First-principles data

When tetragonal ZrNb$_{4}$TaGe$_{4}$ in P4/m is calculated with DFT (PBEsol), the mixing energy relative to Zr$_{5}$TaGe$_{4}$ and Nb$_{5}$TaGe$_{4}$ in the P4/m structure is 9.294 meV atom⁻¹.